Crystal; Symmetry; System; Functional; Electronic DOS in a window of about ±0.2 eV centered on the Fermi energy [states/eV per atom]; Average Fermi velocity [10⁵ m/s]; ΔH relative to Imma [meV per atom]
SnSi2; Fm-3m; at 3 GPa; DFT-PBEsol; 0.575; 11.23; 552.6